- SrO2 (strontium dioxide) (Pnma), (010) surface, top layer SrO2, then SrO2, from the bulk band edges: r²SCAN electron affinity χ 1.21 eV
- (001) La3SbO7 surface (Cmcm), top layer 2 O, then LaSb, from the bulk band edges: HSE06 electron affinity χ 2.11 eV
- (103) ScY2N3 surface (Immm), top layer ScY2N3, then ScY2N3, from the bulk band edges: HSE06 electron affinity χ 2.70 eV
- Ag2TiO3 (silver metatitanate) (C2/c), (110) surface, top layer Ag, then O and TiO, from the bulk band edges: HSE06 electron affinity χ 3.65 eV